First-principles data

substitutional gallium impurity at the a-Ti0.50(Si,Ge)0.50-on-Si0.5Ge0.5 contact (sample 13, atomic plane 3, Si site 1, first shell of 1 Ge and 3 Si) by PET-MAD (a learned potential, unrelaxed) → E_seg relative to the bulk 0.29 eV
Sn for Si in plane 3 (site 3, with 4 Si as neighbours) at a contact of amorphous Co0.50Si0.50 on Si, sample 2 by r2SCAN (VASP, relaxed) → E_seg relative to the bulk -0.075 eV, shift in the Schottky barrier for electrons -0.0168 eV, added volume ΔV from the dopant 7.16 Å³
a-Ti0.50Si0.50/Si contact sample #15 with Si-site In in the film (site #4, neighbors 6 × Ti, 2 × Si) by r2SCAN (our DFT code, on VASP's structure) → E_seg relative to the bulk -1.39 eV, shift in the Schottky barrier for electrons -0.158 eV
substitutional P on Ge site 4 (2 Ti, 3 Ge and 1 Si neighbors) in the amorphous Ti0.33(Si,Ge)0.67 contact film on Si0.5Ge0.5 (sample 4) by PET-MAD (a learned potential, unrelaxed) → E_seg relative to the bulk -0.104 eV
Sb-doped a-Ti0.50(Si,Ge)0.50/Si0.5Ge0.5 interface (sample 22, dopant on Si site 2 of the film, next to 5 Ti, 2 Ge and 1 Si) by r2SCAN (VASP, relaxed, spin orbit: False) → E_seg relative to the bulk -0.899 eV, shift in the Schottky barrier for electrons -0.0155 eV, added volume ΔV from the dopant 5.14 Å³
substitutional arsenic impurity at the a-Ti0.50(Si,Ge)0.50-on-Si0.5Ge0.5 contact (sample 12, atomic plane 3, Si site 2, first shell of 2 Ge and 2 Si) by r2SCAN (VASP, relaxed) → E_seg relative to the bulk -0.645 eV, shift in the Schottky barrier for electrons -0.831 eV, added volume ΔV from the dopant 3.01 Å³
S for Ge in plane 2 (site 4, with 2 Ge and 2 Si as neighbours) at a contact of amorphous Ti0.50(Si,Ge)0.50 on Si0.5Ge0.5, wide sample 7 by PET-MAD (a learned potential, unrelaxed) → E_seg relative to the bulk -0.522 eV
Sn for Si in the film (site 1, with 4 Si as neighbours) at a contact of amorphous Ti0.33Si0.67 on Si, sample 3 by r2SCAN (VASP, relaxed) → E_seg relative to the bulk -0.337 eV, shift in the Schottky barrier for electrons 0.0321 eV, added volume ΔV from the dopant 8.40 Å³
P for Si in the film (site 10, with 7 Ni and 2 Si as neighbours) at a contact of amorphous Ni0.50Si0.50 on Si, sample 3 by HSE06 with spin–orbit coupling → E_seg relative to the bulk -0.184 eV, shift in the Schottky barrier for electrons -0.0592 eV
a-Ti0.33Si0.67/Si contact sample #3 with Si-site B in the film (site #10, neighbors 4 × Ti, 4 × Si) by r2SCAN (VASP, relaxed) → E_seg relative to the bulk -1.07 eV, shift in the Schottky barrier for electrons -0.0633 eV, added volume ΔV from the dopant -2.57 Å³
Al replacing Si in atomic plane 1 of the interface between amorphous Ti0.50Si0.50 and Si (site 5, coordinated to 1 Ti and 4 Si, wide sample 6) by PET-MAD (a learned potential, unrelaxed) → E_seg relative to the bulk -0.466 eV
antimony impurity occupying silicon site 6 in plane 4, surrounded by 4 Si, at an amorphous Ti0.50Si0.50 contact on silicon (wide sample 6) by r2SCAN (VASP, unrelaxed) → E_seg relative to the bulk -0.444 eV, shift in the Schottky barrier for electrons -0.426 eV